First-principles data

PBEsol run on trigonal Y₃ScIn₄Ga₄N₁₂ in P3m1, fixed Y₃ScIn₄Al₄N₁₂ cell finished: mean distance to the nearest neighbour = 2.208 Å, mean distance from the Ga site to its 6 nearest neighbours = 2.181 Å
PBEsol run on orthorhombic PdNi₆ intermetallic in Immm, biaxially strained by +1.6% in the (010) plane, cell otherwise fixed finished: mean distance to the nearest neighbour = 2.466 Å, shortest distance from Ni to its first shell of neighbours = 2.445 Å, longest distance from Ni to its first shell of neighbours = 2.862 Å
PBEsol run on monoclinic B₆N₃AsP₂ in Cm, biaxially strained by +3% in the (001) plane, cell otherwise fixed finished: mean distance to the nearest neighbour = 1.706 Å, shortest distance from B to its first shell of neighbours = 1.580 Å, longest distance from B to its first shell of neighbours = 1.943 Å
r²SCAN+D3(BJ) run on hexagonal TaAsI in P6̄m2, fixed TaPI cell finished: mean distance to the nearest neighbour = 2.675 Å, mean distance from the As site to its first shell of neighbours = 2.619 Å
LDA run on trigonal hafnium molybdenum nitride (HfMoN₂) in P3̄m1, biaxially strained by +2% in the (0001) plane, cell otherwise fixed finished: mean distance to the nearest neighbour = 2.222 Å, shortest distance from Hf to its first shell of neighbours = 2.255 Å, longest distance from Hf to its first shell of neighbours = 2.255 Å
r²SCAN run on rhombohedral Hf₂ZrCN in R3m, biaxially strained by -1.5% in the (0001) plane, cell otherwise fixed finished: mean distance to the nearest neighbour = 2.221 Å, shortest distance from C to its first shell of neighbours = 2.202 Å, longest distance from C to its first shell of neighbours = 2.353 Å
rev-vdW-DF2 run on trigonal tin carbide (Sn₆C) in P3̄1c, fixed Sn₆O cell finished: mean distance to the nearest neighbour = 2.472 Å, mean distance from the C site to its 6 nearest neighbours = 2.472 Å
PBE run on hexagonal AgIn intermetallic in P6̄m2, +2.25% strain along the [112̄0] axis, no transverse cell relaxation finished: mean distance to the nearest neighbour = 3.006 Å, shortest distance from Ag to its first shell of neighbours = 3.006 Å, longest distance from Ag to its first shell of neighbours = 3.321 Å
PBEsol run on tetragonal CeCu₂SiGe in I4mm, biaxially strained by +1.6% in the (100) plane, cell otherwise fixed finished: mean distance to the nearest neighbour = 2.542 Å, shortest distance from Cu to its first shell of neighbours = 2.370 Å, longest distance from Cu to its first shell of neighbours = 2.464 Å
PBEsol run on tetragonal In₂GaBAs₄ in I4̄, biaxially strained by +2% in the (100) plane, cell otherwise fixed finished: mean distance to the nearest neighbour = 2.310 Å, shortest distance from As to its first shell of neighbours = 2.131 Å, longest distance from As to its first shell of neighbours = 2.133 Å
PBE run on rhombohedral Zr₃Ge₃N₈ in R3, fixed Zr₃Si₃N₈ cell finished: mean distance to the nearest neighbour = 1.900 Å, mean distance from the Ge site to its 4 nearest neighbours = 1.870 Å
PBEsol run on monoclinic magnesium cadmium zinc selenide (MgCd₂ZnSe₄) in Cm, fixed MgCd₂ZnS₄ cell finished: mean distance to the nearest neighbour = 2.425 Å, mean distance from the Se site to its 4 nearest neighbours = 2.479 Å